crystal	symmetry	case	functional	remark	isotropic ¹⁷⁷Hf hyperfine coupling a [MHz]	axial ¹⁷⁷Hf hyperfine coupling b (A∥ = a + 2b) [MHz]
monoclinic hafnium oxide	P2₁/c	Ba on the Hf site complexed with W on the Hf site, charge -2, spin 1, about C1 symmetry, nucleus: Hf with 7 O at 2.06 to 2.27 Å, 3.41 Å from the atom with the most spin	HSE06	hardly checked against measurements for such a metal; the isotropic part lacks core polarization	5.27	-0.19
zircon-type hafnium silicate	-	F on the O site complexed with Si on the Hf site, charge +2, spin 1/2, about C1 symmetry, nucleus: Hf with 8 O at 2.05 to 2.56 Å, 2.15 Å from the atom with the most spin	r2SCAN on HSE06 geometries	the isotropic part lacks core polarization	-14.6	0.42
HfZrO4	Pc	La on Zr's site next to Si on Hf's site, polar orthorhombic phase, Hf and Zr in alternate (001) planes, charge 0, spin 1/2, about C1 symmetry, nucleus: Hf with 7 O at 1.99 to 2.25 Å, 1.99 Å from the atom with the most spin	DD-PBE0 on HSE06 geometries	a lower, rearranged state exists; the isotropic part lacks core polarization	-22.2	-0.64
hexagonal La2O3	P-3m1	Hf on La's site next to Zr on La's site, charge +1, spin 1/2, about Cs symmetry, nucleus: Hf with 6 O at 2.12 to 2.14 Å, part of the defect, 4.0 Å from the atom with the most spin	HSE06	this charge is never the stable one; the isotropic part lacks core polarization	17.8	0.57
alpha-Al2O3	R-3c	Ca on Al's site next to Hf on Al's site, charge -1, spin 1/2, about C3 symmetry, nucleus: Hf with 6 O at 2.06 to 2.13 Å, part of the defect and with the most spin	r2SCAN on HSE06 geometries	hardly checked against measurements for such a metal; the orbital term is left out, and may be large; the isotropic part lacks core polarization	78.4	8.89